First-principles data

Si-site Sb in Mg$_2$YSi$_2$ (P2/m, no. 10) (substituted fraction x = 1/12) was studied in r2SCAN, where its unit cell dimension a equals 4.205 Å, its length of lattice vector b equals 4.195 Å, its c lattice constant equals 5.817 Å, its mean dopant–nearest-neighbour distance equals 2.494 Å and its volume change per atom equals 2.128 %. A neutral Ru vacancy (site 1 of 3) in Ru5Rh (P-6m2) (54-atom cell, Rh-rich) was studied in r2SCAN, where its E$_{form}$ equals 2.75 eV.